DFT results

[vdW-DF3-opt2] HfIr2Zn (space group Fm-3m, #225) (remark: doubtful: it includes the strain energy of another functional's geometry): energy of formation = -0.7 eV/atom
[DFT (r2SCAN)] RuRhGa2 (space group P4/mmm, #123), neutral antisite Rh on the Ga sublattice, 32-atom simulation cell: mean outward shift of the defect site's first shell of neighbours = 0.027 Å, largest shift of a host atom = 0.044 Å
[DFT-PBEsol] ordered AlP0.4As0.4Sb0.2 (010) (space group Cm, #8), film thickness 6.0 Å: ionization energy = 5.4 eV
[hybrid DFT (HSE06)] Y3GeC (space group Cmcm, #63): theoretical band gap = 0.0 eV
[SCAN+rVV10] CaAuGa (space group C2/m), (100) surface, 7.7 Å film: density of states within about 0.2 eV of the Fermi level = 0.621 states/eV per atom
[HSEsol] SiTe (space group C2): theoretical smallest direct gap = 1.110 eV
[r2SCAN+D3(BJ)+SOC] LuPdSn (space group P31m), Y substituting for Lu, 1 in 9 (remark: doubtful: it includes the strain energy of another functional's geometry): substitution energy = -0.2 eV
[DFT-PBEsol] Be4SbAsN6 (space group Cm, #8): energy of formation = -0.6 eV/atom
[r2SCAN+rVV10] BaSrMnO4 (space group I4mm, #107): largest spin moment on one atom = 2.578 μB
[DFT (r2SCAN)] VCo2Ga3 (space group P4/mmm): volume = 12 Å³/atom
[optPBE-vdW] Ba3Ga2Si2 (space group Immm, #71), neutral interstitial Ar, 35-atom cell, μi = μi(pure element) (remark: doubtful: it includes the strain energy of another functional's geometry): defect formation energy = 2.4 eV
[DFT-PBEsol] K2NaCrH6 (space group Fm-3m, #225), neutral missing H atom, 30-atom simulation cell: net spin moment of the cell = 10 μB, largest spin moment on one atom = 3.052 μB